Simulation summary

We ran r2SCAN meta-GGA on Ba3 Ca1 O6 Pd1 (space group R-3c, #167) and found that its effective LO phonon energy ħω_LO is 47 meV.

When Al2 As1 P1 (space group P-4m2, #115) is calculated with r2SCAN meta-GGA, the effective LO phonon energy ħω_LO is 56 meV.